Calculated properties

According to r2SCAN + spin-orbit coupling + Boltzmann transport with a constant mean free path, LuZn3 (space group Pnma) (r2SCAN structure, axes b < a < c) (remark: the same calculation in r2SCAN missed its lab check; a component's sign depends on the scattering that is assumed) has a 295 K ordinary Hall coeff. (low field, B along a, − for electrons, + for holes) of 2.67 ×10⁻¹⁰ m³/C, a low-field Hall coefficient R$_0$ for H ∥ b at T = 295 K of -0.173 ×10⁻¹⁰ m³/C, a low-field ordinary R$_H$ (295 K, H ∥ c) of 6.09 ×10⁻¹⁰ m³/C and an orientation-averaged normal Hall coefficient at 295 K (low field, negative for n-type conduction) of 2.86 ×10⁻¹⁰ m³/C.
At the rev-vdW-DF2 level, the band of the rock of BH2 bonded to Ge and Si (one mode per cell) at the reacting site after the step BH3(g) → BH2* + H* (at the two atoms of one dimer (bare Si and bare Ge)) on otherwise H-covered Si(001)-2×1 (2.4 nm² cell) (remark: the product may have lower forms) shows a harmonic vibrational wavenumber ν̃ of 549 cm⁻¹.
According to PBEsol ΔSCF on r2SCAN+rVV10 geometries, an N atom (bonded to 3 H, and to Ga of the surface; donating an H bond to O) of intact adsorbed NH3 on amorphous InGaZnO4 with 6.9 OH per nm² (coverage 0.86 per nm²) (remark: not checked against measurements; one small patch, and a learned potential made the glass; the surface is metastable, as it has a lower form) has a ΔBE(N 1s) vs. gas-phase NH$_3$ (reference N bonded to 3 H) of -0.30 eV.
At the PBEsol ΔSCF on r2SCAN+rVV10 geometries level, a C atom (in C10H14CuO4; bonded to O and 2 C, and to 2 Mo of the surface) of the adsorbed product of the step Cu(acac)2 → Cu(acac)* + acac* on bare Mo(110) surface (coverage 0.89 per nm²) (remark: not checked against measurements; the product may have lower forms) shows a XPS chemical shift of C 1s vs. C bonded to 4 H in CH$_4$(g) (adsorbate-free surface work function added) of -0.39 eV.
According to ωB97M-V/SMD//B3LYP-D4, the aqueous cleavage of the Si-O bond of Si(OH)F2-OSiH3 (a cluster model of SiO2) by HF (3 further explicit waters, etchant at 1 mol/L, associative path) (remark: this method missed its lab check) has a ΔG(separated reactants → reactant complex) at 25 °C of 20.4 kJ/mol, a free energy of TS1 with respect to the isolated reactants at 25 °C (Si–F formation with 2 H transfers) of 35.2 kJ/mol, a Gibbs free energy at 25 °C of adduct intermediate Int1 referenced to the infinitely separated reactants of 10.4 kJ/mol, a ΔG of the second intermediate vs. separated reactants (adduct, 25 °C) of 27.6 kJ/mol, a G$_{rel}$ of the 3rd TS (Si-O bond-breaking step, T = 25 °C, zero at isolated reactants) of 28.3 kJ/mol and a ΔG of the product complex vs. separated reactants (25 °C) of 22.3 kJ/mol.
At the G0W0 from r2SCAN + r2SCAN+rVV10 relaxation energies level, a substitutional Gd impurity at the W site in 2H-WS$_2$ (remark: the carriers may be the host's own; not converged with the cell's size; a doubtful quasiparticle; not checked against measurements; 4f levels left out) shows a transition level ε(-/0) measured from the VBM of 0.20 eV.
According to r2SCAN, an In atom (bonded to 5 O; 2.87 Å from the defect) at an O vacancy holding one H (charge -1; as H on metal; the missing O was bonded to 2 In and 1 Ga; nearest metals In at 1.4 Å, In at 1.9 Å, Ga at 2.2 Å, In at 3.4 Å and In at 3.4 Å) in amorphous oxide of In and Ga in the atomic ratio 2:1 (remark: not checked against measurements; a learned potential made the glass; metals trap two of the electrons, and in HSE06 such forms are almost never as stable as charge +1; without the cell's charged background, about 0.2 eV higher per unit of positive charge; with the core hole its sign may differ) has a ΔE$_B$(In 1s, initial state) with respect to the pristine-film In average of -0.09 eV and a ΔE$_B$(In 1s, initial state) with respect to the same site in the defect-free cell of 0.19 eV.
According to r2SCAN+rVV10, the reaction N-H* + Hf(OtBu)4 → N-Hf(OtBu)3* + tBuOH (first ligand exchange) on NH$_2$/NH-terminated β-Si$_3$N$_4$(0001) (6.0 NH$_2$ nm⁻², 6.0 NH nm⁻²) (1.50 nm² cell) has a Hf-N bond length of the newly formed bond in the product of 2.04 Å.